orthorhombic Hf<sub>2</sub>WVO<sub>8</sub> (Cmmm, orthorhombic) | DFT (PBEsol) | magnetic moment: 0.25 μB/atom
monoclinic Li<sub>5</sub>Mn<sub>7</sub>O<sub>12</sub> (C2, monoclinic) | r2SCAN meta-GGA | magnetic moment: 1.25 μB/atom
Sr3Ru2SnO9 (Cmmm), -0.75% biaxial strain in the (001) plane | DFT (PBE) | magnetic moment: 0.28 μB/atom
orthorhombic CrCTe (Pmn2<sub>1</sub>, orthorhombic), (010) biaxial strain, ε = +2% | DFT-LDA | magnetic moment: 0.72 μB/atom
monoclinic CoPS<sub>3</sub> (C2/m, monoclinic) | optB88-vdW | magnetic moment: 0.20 μB/atom
monoclinic VPtTe<sub>4</sub> (P2/m, monoclinic) | vdW-DF-cx | magnetic moment: 0.26 μB/atom
Fe3GeS4O (P-6m2), -1.2% biaxial strain in the (0001) plane | DFT (PBE) | magnetic moment: 1.14 μB/atom
NiAs-type MnSe (P63/mmc), +1% uniaxial strain along [1-100] | r2SCAN meta-GGA | magnetic moment: 0.00 μB/atom
tetragonal CsMn<sub>2</sub>P<sub>2</sub> (I4/mmm, tetragonal), magnetic moments reversed on every other (100) plane | r2SCAN meta-GGA | magnetic moment: 0.00 μB/atom
hexagonal YNi<sub>3</sub>Ga<sub>2</sub> (P6/mmm, hexagonal) | DFT (PBE) | magnetic moment: 0.00 μB/atom
monoclinic HfTi<sub>2</sub>VSe<sub>8</sub> (P2/m, monoclinic) | DFT (PBE) | magnetic moment: 0.09 μB/atom
tetragonal Mn<sub>2</sub>PdZn (P4/mmm, tetragonal) | DFT (PBEsol) (remark: not the ground state) | magnetic moment: 1.93 μB/atom
monoclinic CuCrHfSe<sub>4</sub> (P2/m, monoclinic) | HSE06 hybrid DFT | magnetic moment: 0.43 μB/atom
orthorhombic RhCo<sub>2</sub>Ni (Pmm2, orthorhombic), +1.2% uniaxial deformation along [010] | DFT (PBE) | magnetic moment: 1.21 μB/atom
CoSbO4 (I-4m2), -0.8% biaxial strain in the (100) plane | DFT (PBE) (remark: doubtful) | magnetic moment: 0.17 μB/atom
Ba2TiVS6 (P-3m1) | DFT (PBE) | magnetic moment: 0.02 μB/atom